Computed values

Task: estimate the SevenNet-l3i5 (machine-learned potential) result for Cu<sub>2</sub>AlSi (No. 225).
Answer: ΔE<sub>f</sub> 0.03 eV atom⁻¹